PET-OMat-S (machine-learned potential) gives the neutral magnesium vacancy (VMg) (site 2 of 3) in Mg5Ta3N8 (#166) (32 atoms per supercell, pure elements as reference) a defect formation energy of 2.92 eV.

HSE06 gives a (11-20) slab of CoPdNi4 (#156) (7.6 Å thick) (remark: doubtful: the run may have ended in a false, metastable or unconverged electronic or spin state) a WF of 4.26 eV.

r²SCAN predicts that a (100) slab of Mg2AuGaSe4 (#121) (5.9 Å thick) has a surface energy γ of 0.55 J/m².

LDA predicts that H2InCl5 (#1) has a me* of 0.80 m₀.

HSE06 gives V3Mo2Al (#123) a calculated band gap of 0.00 eV.

HSE12s predicts that a (10-11) slab of RhPt2Al4 (#166) (10.8 Å thick) has a DOS within ~0.2 eV of EF of 0.140 states/eV per atom.

PET-MAD-S 1.6 (machine-learned potential) gives a (010) slab of Ag2Cu7Al3 (#44) (16.6 Å thick) a surface energy γ of 1.85 J/m².

r²SCAN predicts that a neutral sulfur-on-selenium antisite defect (SSe) in Ba2TaS2Se2 (#139) (35-atom supercell) has a DOS within ~0.4 eV of EF of 0.371 states/eV per atom.

BEEF-vdW predicts that iron-site chromium (CrFe) in FeCo2Ni (#123) (sublattice concentration 1/8) (remark: doubtful) has a DOS within ~0.4 eV of EF of 0.966 states/eV per atom, a spin polarization near the Fermi level of -44.58 %, a total spin moment ms of the cell of 44.68 Bohr magnetons and a largest atomic spin magnetic moment of 2.634 Bohr magnetons.

r²SCAN gives a (0001) slab of Sc2Ni6Si (#164) (5.3 Å thick) a DOS within ~0.2 eV of EF of 0.704 states/eV per atom.

r²SCAN predicts that Y3ScO6 (#148) has a calculated width of the largest electronic gap close to EF of 5.197 eV and a calculated HOMO-LUMO gap of 5.197 eV.

SOGGA predicts that the (110) surface of Mn2FeGa (Fm-3m) (8.2 Å film) has a DOS within ~0.2 eV of EF of 1.141 states/eV per atom, a spin polarization near the Fermi level of 19.26 % and a largest atomic spin magnetic moment of 3.196 Bohr magnetons.